Computed values

rev-vdW-DF2 gives loss of the acetylacetonate ligand from Rh(acac)(CO)2* to give Rh(CO)2* + acac* on Rh(211) bearing 11.2 preadsorbed B per nm² (1.78 nm² cell, acac: acetylacetonate) (remark: this method missed its lab check on clean surfaces' barriers; no saddle, and the path may rise further) an E_max(proposed path) − E(gas-phase reactant) of -2.55 eV.